When the (010) face of Li4MoO5 [P-1, No. 2] is calculated with DFT (r2SCAN) (remark: may be polar), the surface energy is 0.95 J/m2.
We ran DFT (r2SCAN) on the (20-23) surface of Pt2Ge [P63/mmc] (remark: perhaps lowered by a distortion) and found that its surface energy is 1.26 J/m2.
We ran DFT (r2SCAN) on the (102) face of BeAl2GeN4 [I-42m, No. 121] and found that its surface energy is 2.45 J/m2.
When the (10-10) face of Zr5AgGa3 [P63/mcm, No. 193] is calculated with DFT (r2SCAN), the surface energy is 1.59 J/m2.
When the (10-12) face of Pt3SbP5 [P3, No. 143] is calculated with DFT (r2SCAN) (remark: may be polar), the surface energy is 1.53 J/m2.
We ran DFT (r2SCAN) on the (110) surface of Ta6Ni16Ga4Ge3 [I4/mmm] (no spin) and found that its surface energy is 2.32 J/m2.
We ran r2SCAN+rVV10 on the (010) surface of AcBiO2Te [Cmcm] and found that its surface energy is 0.77 J/m2.
We ran r2SCAN+rVV10 on the (120) face of ZnBe3Se4 [Pmn21, No. 31] and found that its surface energy is 0.62 J/m2.
When the (001) surface of Ba4Ge3Bi [Amm2] is calculated with r2SCAN+rVV10, the surface energy is 0.41 J/m2.
When the (010) face of Ca7Cu8NiO16 [Amm2, No. 38] is calculated with DFT (r2SCAN) (remark: may be polar), the surface energy is 1.24 J/m2.
When the (001) face of Ti2Mo2Ru [I4/mmm, No. 139] is calculated with DFT (r2SCAN), the surface energy is 2.93 J/m2.
When the (0001) surface of ScGe4Te2 [R-3m] is calculated with DFT (r2SCAN), the surface energy is 0.05 J/m2.
When the (001) face of NaLiCa2Lu2Si2O8F4 [I41/acd, No. 142] is calculated with DFT (r2SCAN), the surface energy is 0.98 J/m2.
We ran DFT (r2SCAN) on the (01-12) surface of Sr3Ge2Te6 [R-3c] and found that its surface energy is 0.21 J/m2.
When the (110) face of LaPd3Si [Imma, No. 74] is calculated with DFT (r2SCAN), the surface energy is 1.22 J/m2.
We ran r2SCAN+rVV10 on the (11-23) surface of Mg2Al2Si6C7O3 [P-3m1] (remark: perhaps lowered by a distortion) and found that its surface energy is 3.00 J/m2.
When the (101) surface of Ag5Bi4S9 [I4/mmm] is calculated with r2SCAN+rVV10, the surface energy is 0.47 J/m2.
We ran DFT (r2SCAN) on the (110) surface of Sr5Rh6Ga6 [Im-3m] and found that its surface energy is 1.03 J/m2.
When the (001) face of Ba2RhHO2 [Immm, No. 71] is calculated with DFT (r2SCAN), the surface energy is 0.54 J/m2.
We ran DFT (r2SCAN) on the (110) face of Na4Cu6Cd2As4S13 [I-42m, No. 121] (remark: may be polar) and found that its surface energy is 0.46 J/m2.
We ran DFT (r2SCAN) on the (110) surface of Fe11B3 [Fm-3m] and found that its surface energy is 2.44 J/m2.
We ran DFT (r2SCAN) on the (025) face of HfZr4N6 [Cmcm, No. 63] and found that its surface energy is 1.79 J/m2.
We ran DFT (r2SCAN) on the (110) face of PbTi2O6 [C2/m, No. 12] and found that its surface energy is 0.88 J/m2.
We ran r2SCAN+rVV10 on the (01-13) surface of CsLaThGeS2 [P3m1] and found that its surface energy is 0.64 J/m2.
We ran DFT (r2SCAN) on the (010) surface of Zn4PS2Br [Pc] and found that its surface energy is 0.30 J/m2.
We ran DFT (r2SCAN) on the (001) surface of Ag2Ga2SeS3 [C2] and found that its surface energy is 0.42 J/m2.
When the (211) face of Ca5MgHfO8 [Immm, No. 71] is calculated with DFT (r2SCAN) (remark: may be polar), the surface energy is 1.41 J/m2.
When the (11-23) surface of BHS [R3m] is calculated with r2SCAN+rVV10, the surface energy is 0.49 J/m2.
We ran DFT (r2SCAN) on the (201) surface of HgScO2 [C2/m] and found that its surface energy is 0.57 J/m2.
When the (1-10) surface of AgBiCu15Ga8Al7Te32 [P1] is calculated with DFT (r2SCAN), the surface energy is 0.31 J/m2.
We ran DFT (r2SCAN) on the (201) surface of LaSCl [P4/nmm] and found that its surface energy is 0.43 J/m2.
When the (302) face of CdSiP2 [P41212, No. 92] is calculated with r2SCAN+rVV10, the surface energy is 0.85 J/m2.